compound	space group	method	average Er Bader charge [e]	average Pt Bader charge [e]	average Al Bader charge [e]
Al24 Er4 Pt9	P-1, #2	r2SCAN meta-GGA	1.48	-4.65	1.52